We ran rev-vdW-DF2 on Hf2SnS5Te (P3m1) (+4.5% biaxial strain in the (0001) plane, other dimensions held) and found that its electronic DOS in a window of about ±0.2 eV centered on the Fermi energy is 0.093 states/eV per atom, its strain-induced change in total energy is 36.55 meV/atom and its average in-plane stress (tensile positive) is 5.332 GPa.